Computed values

Formula & Space group & System & Theory & Remark & Result \\
\hline
monoclinic NbVC & P2₁/m & - & r2SCAN+SOC & - & density of states within about 0.2 eV of the Fermi energy 0.438 states/eV per atom \\
cubic IrPt & Pm3̄m & - & GGA-PBEsol & - & density of states within about 0.2 eV of the Fermi energy 1.513 states/eV per atom; Fermi velocity averaged over the Fermi surface 3.438 10⁵ m/s \\
Rb4PbP2 & R-3m & - & HSE & - & density of states within about 0.2 eV of the Fermi energy 0.870 states/eV per atom; G_Hill 5.94 GPa; E_Hill 15.09 GPa; elastic constant C11 21.31 GPa; elastic constant C12 8.27 GPa; elastic constant C13 5.30 GPa \\
cubic CaCu₄In & F4̄3m & +1.5% axial strain along [001] at fixed cross-section & LDA (VWN) & - & density of states within about 0.2 eV of the Fermi energy 0.475 states/eV per atom \\
tetragonal HfTiNb₂Ge₂ & I4mm & - & OFR2 & - & density of states within about 0.2 eV of the Fermi energy 0.517 states/eV per atom \\
monoclinic Cu₂HgSnSTe₃ & Cm & at 3 GPa & SG4 & - & density of states within about 0.2 eV of the Fermi energy 0.064 states/eV per atom \\
W3Fe & Cmmm & - & GGA-PBEsol & - & density of states within about 0.2 eV of the Fermi energy 0.692 states/eV per atom; Fermi velocity averaged over the Fermi surface 4.831 10⁵ m/s; electron spin polarization in an energy window around EF -4.80 %; G_Hill 130.8 GPa; E_Hill 340.1 GPa; largest single-site spin moment (m_max) 1.982 μB \\
tetragonal NbCoPtSi₂ & I4̄m2 & - & HSE12 & doubtful: the cells may be in different spin or electronic states, so their differences needn't come from the stated change & density of states within about 0.2 eV of the Fermi energy 0.156 states/eV per atom \\
rhombohedral Sc₄PdNi₂Cu & R3̄m & (101̄0) biaxial strain, ε = +1% & r2SCAN+rVV10 & - & density of states within about 0.2 eV of the Fermi energy 0.617 states/eV per atom; ΔE vs. the undeformed cell 1.937 meV/atom; half-trace of the in-plane stress tensor (compression negative) 1.806 GPa \\
Hf2TiN & Immm & - & PBEsol+SOC & - & density of states within about 0.2 eV of the Fermi energy 0.612 states/eV per atom \\
CaCd5As4 & P-3m1 & - & LDA (VWN) & - & density of states within about 0.2 eV of the Fermi energy 0.180 states/eV per atom \\
orthorhombic TiNbTaC₃ & Imm2 & - & HSEsol & - & density of states within about 0.2 eV of the Fermi energy 0.249 states/eV per atom \\